Formula  Symmetry  Case  Theory  Remark  Result
a-InGaZnO₄ (cooling rate 270 K/ps)  -  Zn atom (bonded to 5 O at 1.89 to 2.20 Å), defect-free, quenched sample 7  LAK on r²SCAN geometries  such values missed their lab check; a learned potential made the glass  ⁶⁷Zn C_Q -6.6 MHz
cubic gallium monoarsenide  No. 216  As-site O at the 30° Ga-core Shockley partial, Burgers vector 1/6⟨112⟩, line along ⟨110⟩, glide plane (111), core structure: glide set, with its core atoms paired along the line, one defect per 16.0 Å of line  r2SCAN meta-GGA  -  nearest-neighbor distance of O in bulk, q = +1 2.01 Å; Lowdin charge of O, bulk defect in charge state +1 -0.67 e
gaseous PI2⁺  -  singlet, cation of: phosphorus diiodide  ωB97X-D3(BJ)  -  harmonic wave number ν̃ of vibration 1 of 3 in order of increasing energy 112 cm-1; harmonic wave number ν̃ of vibration 2 of 3 in order of increasing energy 419 cm-1; harmonic wave number ν̃ of vibration 3 of 3 in order of increasing energy 465 cm-1
amorphous In-Zn-O with In:Zn = 1:1  -  O atom (neighbours Zn at 2.01 Å (which has 4 O), Zn at 2.03 Å (4 O), Zn at 2.09 Å (4 O), In at 2.24 Å (5 O); 2.35 Å from the defect) at interstitial H (charge 0; as H on metal; nearest metals Zn at 1.8 Å, Zn at 1.8 Å, Zn at 2.9 Å, Zn at 3.1 Å and In at 3.6 Å)  LAK on r²SCAN geometries  a learned potential made the glass; this form is never the stable one in HSE06  site-projected s spin magnetisation (PAW sphere) 0.007 electrons; on-site p spin magnetisation within the PAW radius 0.191 electrons
amorphous Si₃N₄ bearing 4.3 NH₂ groups and 4.3 NH groups per square nanometer  -  surface Si atom (bonded to 3 N, and to O of the adsorbate; 2.4 Å below the adsorbate-free surface's top heavy atom) beside reacted W(CO)6 (inserted into a surface Si-N bond), coverage 0.86 per nm²  r²SCAN on r²SCAN+rVV10 geometries  one small patch, and a learned potential made the glass; the surface is metastable, as it has a lower form; other products may be lower  Bader effective charge of silicon in the ground state 3.11 e; Si Bader charge (core-hole state, incl. hole charge) 3.13 e
bixbyite diindium trioxide  -  Zn_In-N_O associate, charge +1, C1 symmetry  HSE06 at r²SCAN's lattice  -  N–O bond length at the defect 1.364 Å
dissociative electron attachment to gas-phase RhF₅ yielding F⁻ and RhF₄  -  -  r²SCAN-D4//ωB97X-D3(BJ)  not checked against measurements  reaction threshold energy from thermochemistry at 0 K -1.43 eV
breakdown of CHC(O)O already adsorbed on rhodium (111) into CO₂* and CH*  -  -  harmonic transition-state theory on RPBE//rev-vdW-DF2  -  200 °C forward rate constant, log10(k/s⁻¹) 8.6; 300 °C forward rate constant, log10(k/s⁻¹) 9.4; 400 °C forward rate constant, log10(k/s⁻¹) 9.9; base-10 logarithm of the per-site reverse rate constant in s⁻¹ at 300 °C and unit coverages -1.9
CH₃C(O)CHC(O)CH₂O* + O* → CH₃C(O)CHC(O)CHO* + OH* step on the (111) surface of Cu  -  -  r²SCAN+rVV10//rev-vdW-DF2  not checked against measurements  reaction energy relative to isolated adsorbed species, without coadsorbate interactions -0.22 eV
CH₂(ads) → CH(ads) + H(ads) on IrAl(110) with mixed Al/Ir termination  -  -  rev-vdW-DF2  not checked against measurements  reaction energy relative to isolated adsorbed species, without coadsorbate interactions -0.15 eV
4H-carborundum  No. 186  Zr_C defect, 4H polytype, quasi-cubic (k) C site, charge +2, Zr relaxed off the site, no free-carrier scattering, averaged over directions  HSE06 (partly with r²SCAN force constants) + T-matrix and Boltzmann transport  the same calculation in r2SCAN missed its lab check on dopants that give free carriers; the defect's scattering is probably a little low; rough, as it's largely extrapolated to long waves; from a small supercell, whose images affect the defect strongly  κ_L at 300 K with 1 × 10²¹ defects/cm³ 40.9 W/(m K)
isolated system of one neutral argon atom and one neutral iodine atom  -  lowest electronic state found  scalar-relativistic r²SCAN  -  HOMO level at 0.6 Å separation -3.75 eV; HOMO level at 0.7 Å separation -3.46 eV; HOMO level at 0.8 Å separation -3.44 eV; HOMO level at 0.9 Å separation -4.57 eV; HOMO level at 1 Å separation -3.20 eV; HOMO level at 1.1 Å separation -2.17 eV